Formula & Space group & System & Method & Remark & Migration barrier for diffusion within the (010) plane (without zero-point energy) [eV] & Migration barrier for diffusion within the (010) plane (with zero-point energy from r2SCAN) [eV] \\
\hline
zirconium disilicide & Cmcm & Cl interstitial migration, at rest Cl takes a site of Si and pushes that atom out & RPBE on rescaled r²SCAN geometries & not checked against measurements; reaching this path from the most stable site may cost more & 1.17 & 1.16 \\